Simulation summary

crystal, space group, functional, result
Ba3Al2Ge4, C2/m, DFT (r2SCAN), absorption of a small sphere in water (400 to 700 nm) 13 μm²/μm³; absorption of a small sphere in water (700 to 1350 nm) 3.9 μm²/μm³
sodium copper selenide (Na2Cu2Se3), No. 12, DFT (r2SCAN), colour CIELAB (L*) 47; colour CIELAB (a*) 7; colour CIELAB (b*) 7; colour CIELAB (C*) 10